Calculated properties

crystal	symmetry	system	method	remark	result
palladium	-	slab cut parallel to the (111) plane, t ≈ 9 Å, outermost Pd atoms replaced with Co	DFT (PBE)	-	density of states within about 0.2 eV of the Fermi level 1.372 states/eV per atom; spin polarisation near the Fermi level -78.67 %; largest spin moment on one atom 2.021 μB
vanadium(IV) sulfide	P-3m1, trigonal	-	DFT-LDA	-	density of states within about 0.2 eV of the Fermi level 0.654 states/eV per atom; mean Fermi velocity 3.589 10⁵ m/s
CoPt	R-3m	(11-20) surface, 5.3 Å film	DFT-LDA	-	density of states within about 0.2 eV of the Fermi level 1.339 states/eV per atom; spin polarisation near the Fermi level -68.02 %; largest spin moment on one atom 1.957 μB
anti-ThCr2Si2-type La2BiO2	-	(101) facet, 7.7 Å thick	DFT (PBEsol)	-	density of states within about 0.2 eV of the Fermi level 0.336 states/eV per atom
NbMoSe4	Cm	sheet, 3 layers	r²SCAN+D3(BJ)-ATM	-	density of states within about 0.2 eV of the Fermi level 0.536 states/eV per atom
rutile vanadium(IV) oxide	P4_2/mnm, tetragonal	(100) facet, 6.8 Å thick	DFT (PBEsol)	-	density of states within about 0.2 eV of the Fermi level 0.427 states/eV per atom; spin polarisation near the Fermi level 77.14 %; largest spin moment on one atom 1.057 μB
PtAg3Cu4	R3m	(11-20) surface, 6.8 Å film	DFT (PBEsol)	-	density of states within about 0.2 eV of the Fermi level 0.331 states/eV per atom
HfNbC2	Pmmn, orthorhombic	(010) facet, 9.1 Å thick	WC	-	density of states within about 0.2 eV of the Fermi level 0.233 states/eV per atom
Hf3CN2	P-3m1, trigonal	(10-10) facet, 5.5 Å thick	DFT-LDA	-	density of states within about 0.2 eV of the Fermi level 0.531 states/eV per atom
WPtNi	Imm2, orthorhombic	(100) facet, 6.8 Å thick	DFT (PBE)	-	density of states within about 0.2 eV of the Fermi level 0.842 states/eV per atom
CuAuSn	I4/mmm, tetragonal	(001) facet, 6.5 Å thick	WC	-	density of states within about 0.2 eV of the Fermi level 0.321 states/eV per atom
LiC12	P6/mmm, hexagonal	2D sheet, 1L	PBE+D3(BJ)	-	density of states within about 0.2 eV of the Fermi level 0.166 states/eV per atom
delta-WN	P-6m2	(11-20) surface, 14.2 Å film	DFT-LDA	-	density of states within about 0.2 eV of the Fermi level 0.501 states/eV per atom
VAg3	Pm-3m	-	DFT (PBE)	-	density of states within about 0.2 eV of the Fermi level 0.697 states/eV per atom; mean Fermi velocity 3.359 10⁵ m/s; spin polarisation near the Fermi level 35.73 %; largest spin moment on one atom 2.716 μB; shear modulus (Hill average) 28.05 GPa; Young's modulus (Hill average) 76.53 GPa
rock-salt titanium monocarbide	Fm-3m, cubic	(110) facet, 9.2 Å thick	DFT (PBE)	-	density of states within about 0.2 eV of the Fermi level 0.372 states/eV per atom
TiPdSi2	P2_1/m, monoclinic	-	WC	-	density of states within about 0.2 eV of the Fermi level 0.339 states/eV per atom
scandium dodecaboride	Fm-3m, cubic	(001) facet, 11.1 Å thick	r²SCAN+rVV10	-	density of states within about 0.2 eV of the Fermi level 0.146 states/eV per atom
MnP-type palladium monosilicide	Pnma, orthorhombic	(001) facet, 15.2 Å thick	r²SCAN+rVV10+SOC	-	density of states within about 0.2 eV of the Fermi level 0.352 states/eV per atom
carborundum	P6_3/mmc, hexagonal	(10-10) facet, 9.9 Å thick	r²SCAN+rVV10	-	density of states within about 0.2 eV of the Fermi level 0.363 states/eV per atom
B19 MoIr	Pmma, orthorhombic	(100) facet, 8.9 Å thick	DFT (PBE)	-	density of states within about 0.2 eV of the Fermi level 0.899 states/eV per atom
gamma-TiCu	P4/nmm	(110) surface, 6.6 Å film	DFT-LDA	-	density of states within about 0.2 eV of the Fermi level 1.029 states/eV per atom
TiTaSi2	Immm	(100) surface, 8.9 Å film	DFT (PBEsol)	doubtful	density of states within about 0.2 eV of the Fermi level 0.719 states/eV per atom
Hf4N3	I4/mmm, tetragonal	(100) facet, 4.5 Å thick	DFT (PBE)	doubtful	density of states within about 0.2 eV of the Fermi level 0.366 states/eV per atom
WMo	Cmmm, orthorhombic	(100) facet, 9.4 Å thick	DFT (PBEsol)	-	density of states within about 0.2 eV of the Fermi level 0.979 states/eV per atom